Pd8AgGa2 [C2/m] by r²SCAN -> N(E) within ~0.4 eV of EF 0.507 states/eV per atom
orthorhombic InGaNAs [Pmc21] by GGA-PBEsol -> calculated Eg 0.00 eV
MgSc2Au [P4/mmm], Ag substituting for Mg, 25% Ag by r²SCAN -> lattice parameter along the a axis 4.807 Å, unit cell dimension c 3.501 Å, ⟨d⟩ from the doped site to its 14 NNs 3.200 Å, ΔV/V (per-atom volumes) -0.630 %
Zr6TeSSe10 [P1] by r2SCAN+rVV10 -> ΔHf -1.55 eV atom⁻¹
CsTl3Cd2Ti2O8 [P-4] by GGA-PBEsol -> ΔHf -1.76 eV atom⁻¹
monoclinic Ca2LaSbO6(0 0 1) surface [P21/c], slab thickness = 8.2 Å by r²SCAN (remark: doubtful: the cells may differ in a second way, such as a distortion that only some of them made, so their differences needn't come from the stated change) -> calculated Eg 3.71 eV
rhombohedral Ti8CN4 [R-3m], neutral V_Ti center (4-fold site), simulation box of 26 atoms by r²SCAN -> average nearest-neighbor outward relaxation at the defect site 0.057 Å, maximum atomic displacement in the host lattice 0.117 Å
Pt2SnBi [P-6m2], (11-20) surface, 6.4 Å film by GGA-PBEsol -> calculated Eg 0.00 eV
trigonal BiB₂O₄F [P3₂], substitutional zinc impurity at the boron site (next to 1 F and 3 O), 1 out of 6 by AM05 (remark: doubtful: it includes the strain energy of another functional's geometry) -> energy of substitution 5.19 eV
monoclinic NbWGe4(1 1 0) surface [C2/m], slab thickness = 9.3 Å by LDA -> calculated Eg 0.00 eV
triclinic MnCr2Se4 [P-1], neutral Cr_Mn center, simulation box of 28 atoms by r2SCANh -> calculated largest gap near EF 0.510 eV, calculated HOMO-LUMO energy gap ΔEHL 0.510 eV, net μ_spin per cell 1 μ_B, largest local spin magnetic moment μ_spin 4.362 μ_B
tetragonal K2MgH4(1 0 0) surface [I4/mmm], slab thickness = 10.0 Å by GGA-PBEsol -> surface energy per unit area 0.39 J m⁻²